monoclinic MnAg7AuCu2 (Cm) was studied in DFT (LDA) (remark: doubtful: it includes the strain energy of another functional's geometry), where its energy of mixing ΔE_mix (reference states: MnAu8Cu2 and MnAg8Cu2, both in space group C2/m) equals -12.66 meV/atom.